Calculated properties

We ran HSE06 on germanium incorporated on the phosphorus sublattice (site 2 of 5) in In₅AlP₅Sb in P3m1 (sublattice concentration 1/15) (remark: doubtful) and found that its net spin moment of the cell is 0.000 μB and its largest spin moment on one atom is 0.000 μB.

When rhodium incorporated on the tin sublattice in α-SnS in Pnma (sublattice concentration 1/16) is calculated with PBEsol, the net spin moment of the cell is 1 μB and the largest spin moment on one atom is 0.369 μB.

We ran TASK on iron incorporated on the indium sublattice in beta-InSe (sublattice concentration 1/16) and found that its net spin moment of the cell is 5 μB and its largest spin moment on one atom is 3.842 μB.

When iron incorporated on the manganese sublattice in Rb₂MnSe₂ in Ibam (sublattice concentration 1/6) is calculated with r2SCAN+rVV10 (remark: not the ground state), the net spin moment of the cell is 29 μB and the largest spin moment on one atom is 4.427 μB.